r2SCAN meta-GGA run on Y11Ni4Ge6 (space group C2/m) finished: resistivity–mean free path product along the worst axis = 84.3 ×10⁻¹⁶ Ω m²
r2SCAN meta-GGA run on LaNi2Cu (space group R-3m) finished: resistivity–mean free path product along the worst axis = 22.6 ×10⁻¹⁶ Ω m²